orthorhombic GaInS2Te [Imm2]; PBE0; calculated Eg: 3.44 eV